{"compound": "vacant O site near the boundary between non-crystalline Al2O3 and non-crystalline InGaZnO4", "system": "site with 2 In and 2 Zn neighbors in amorphous InGaZnO4, 5.1 Å away from interface 2", "method": "HSE", "remark": "one site in one model; this method missed its lab check", "isotropic In-115 hyperfine coupling constant of the atom with the largest spin density, charge state +1 [MHz]": 1230.5}
{"compound": "near-interface As vacancy at Al2O3 on cation-terminated In0.5Ga0.5As(001)", "system": "in In0.5Ga0.5As, 7.9 Å from Al2O3/In0.5Ga0.5As interface 2, lower cation-terminated In0.5Ga0.5As(001) face, site coordinated by 2 Ga and 2 In", "method": "HSE", "remark": "one site in one model; this method missed its lab check", "isotropic In-115 hyperfine coupling constant of the atom with the largest spin density, charge state +2 [MHz]": 598.6}